Crystal; Space group; Case; Theory; Remark; Result
CuZnGeO4; P21/c; -; HSE06; -; theoretical Eg 3.8 eV
Co7AuAs16O48; C2/m; -; r²SCAN+U; -; volume 10 Å³/atom
BaBON(11-20) surface; R3c; -; DD-RSH-CAM, as a correction to r²SCAN; a learned potential puts a cut that couldn't be used 0.09 J/m² lower; "EA (DD-RSH-CAM) -1.89 eV; DD-RSH-CAM ionization potential of the most stable surface 3.42 eV"
Ag8NbP7N16; C2; -; HSE06; -; ΔHf -0.1 eV/atom
HoNi2B2; C2/c; -; r2SCAN; -; "shear modulus G 74 GPa; Young modulus 195 GPa"
BaCu2Te2; Pnma; -; HSE06; -; "theoretical minimum direct band gap 1.24 eV; theoretical SOC-corrected band gap 1.06 eV"
Ga23Ge2As12P11; P3m1; non-spin-polarized; HSE06; -; mass density 4.75 g/cm3
Cs2Ni2C6O15; P-31c; -; r²SCAN+U; -; volume 15 Å³/atom